r²SCAN run on Sc3GaC (P63/mmc) finished: volume = 18.1 Å³ per atom